Calculated properties

Q: What does HSE06 give for a missing Si atom in 4H-SiC (on the hexagonal site of Si, net spin 2 μB at charge 0 and 3 μB at charge -1, in a metastable form at charge 0) (remark: may be a broken-symmetry spin state; such values missed their lab check)?
A: The emission width at 0 K (electron capture at charge 0) is 0.32 eV and the emission width at 0 K (hole capture at charge -1) is 0.32 eV.

Q: What does HISS give for interstitial Mo in m-HfO<sub>2</sub> (net spin 1 μB at charge +3 and 2 μB at charge +2, in a metastable form at charge +3) (remark: such values missed their lab check)?
A: The emission width at 0 K (electron capture at charge +3) is 0.54 eV.

Q: What does HSE06 give for a missing Ga atom in wurtzite GaN (P6<sub>3</sub>mc) (net spin 1 μB at charge -2 and 0 μB at charge -3) (remark: such values missed their lab check)?
A: The emission width at 0 K (hole capture at charge -3) is 0.36 eV.

Q: What does r2SCAN give for substitutional Ta in diamond-cubic Ge (Fd-3m) (net spin 1 μB at charge 0 and 2 μB at charge -1) (remark: such values missed their lab check)?
A: The emission width at 0 K (electron capture at charge 0) is 0.05 eV and the emission width at 0 K (hole capture at charge -1) is 0.05 eV.

Q: What does DD-r2SCAN give for substitutional Co in diamond cubic Si (net spin 2 μB at charge -1 and 3 μB at charge -2) (remark: such values missed their lab check)?
A: The emission width at 0 K (hole capture at charge -2) is 0.11 eV.

Task: estimate the DD-r2SCAN result for interstitial Si in alpha-quartz SiO2 (P3221) (net spin 1 μB at charge +3 and 0 μB at charge +2) (remark: one charge is never the lowest (negative U); an unsure charge correction; such values missed their lab check).
Answer: emission width at 0 K (electron capture at charge +3) 0.68 eV and emission width at 0 K (hole capture at charge +2) 0.69 eV

Task: estimate the DD-r2SCAN result for an Y-for-Si substitution in β-Si<sub>3</sub>N<sub>4</sub> (net spin 1 μB at charge -2 and 0 μB at charge -3, in a metastable form at charge -2) (remark: one charge is never the lowest (negative U); such values missed their lab check).
Answer: emission width at 0 K (hole capture at charge -3) 0.61 eV

Task: estimate the HSE06 result for a S-for-O substitution in monoclinic ZrO<sub>2</sub> (P2<sub>1</sub>/c) (on the O site with 3 Zr neighbours at a mean 2.09 Å, net spin 1 μB at charge +5 and 0 μB at charge +4, in a metastable form at charge +4) (remark: it has rearranged away from the named sites; one charge is never the lowest (negative U); an unsure charge correction; such values missed their lab check).
Answer: emission width at 0 K (electron capture at charge +5) 0.57 eV

Task: estimate the HISS result for interstitial N in monoclinic ZnGaInO<sub>4</sub> (P2/m) (with its cations ordered, net spin 0 μB at charge +3 and 1 μB at charge +2) (remark: an unsure charge correction; such values missed their lab check).
Answer: emission width at 0 K (electron capture at charge +3) 0.58 eV

Q: What does HISS give for Re on Si's site in zinc-blende SiGe (F-43m) (an ordered alloy, net spin 2 μB at charge +1 and 1 μB at charge 0) (remark: such values missed their lab check)?
A: The emission width at 0 K (electron capture at charge +1) is 0.10 eV and the emission width at 0 K (hole capture at charge 0) is 0.09 eV.